crystal	symmetry	case	method	closest tungsten–tellurium distance, charge state +2 [Å]	off-center displacement of W (charge state +2) [Å]	closest tungsten–tellurium distance, charge state 0 [Å]	off-center displacement of W (charge state 0) [Å]
CdMg₃Te₄	P4̄3m, #215	W dopant on a Cd site, ordered alloy	HSE06 hybrid DFT	2.65	0.01	2.76	0.03